DFT results

Formula  System  Method  Remark  Result
HfO2/SiO2/Si0.75Ge0.25(001) (channel strained to Si)  Si atom (bonded to 2 Si at 2.31 to 2.35 Å and 1 Ge at 2.40 Å; 2.4 Å from the defect's centre; 1.7 Å into the Si0.75Ge0.25 from the Si0.75Ge0.25/SiO2 interface at the channel's upper face) at a Si vacancy with added 3 H (charge -1; 3.2 Å into the Si0.75Ge0.25 from the Si0.75Ge0.25/SiO2 interface at the channel's upper face) in a stack  r²SCAN ΔSCF on HSE06 geometries  atoms' shifts narrowly missed their lab check; one small model of the interface; the alloy is an ordered stand-in; the frozen core made Si's shifts 12% too large in test molecules  Si 2p core-level shift (CLS) referenced to the same atom in the defect-free cell -1.35 eV
a-In–Ga–Zn–O with cation ratio In:Ga:Zn = 1:3:6  Zn atom (bonded to 4 O; to 3 O without the defect; 2.56 Å from the defect) at interstitial H (charge -1; as a hydroxyl; nearest metals Zn at 2.6 Å, Zn at 2.6 Å, Zn at 2.6 Å, Ga at 2.7 Å and Zn at 2.7 Å)  LAK on r²SCAN geometries  such values missed their lab check; a learned potential made the glass; metals trap two of the electrons, and in HSE06 such forms are almost never as stable as charge +1; includes a lasting rearrangement of the glass  ⁶⁷Zn quadrupole coupling constant (C_Q) 18.8 MHz